Computed values

Within PBEsol, CsRbKIrBr6 (F-43m) is found to have a harmonic average of the effective mass of holes over crystal directions of 2.337 m0, a G_VRH of 5.16 GPa, a modulus of elasticity (Hill average) of 14.13 GPa, a largest normal-mode wavenumber at the simulation cell's Brillouin-zone center of 231.1 cm⁻¹ and a ν_VRH of 0.370.
tetragonal Al2O6Sr3 (I4/mmm, No. 139) was studied in optPBE-vdW, where its harmonic average of the effective mass of holes over crystal directions equals 1.118 m0.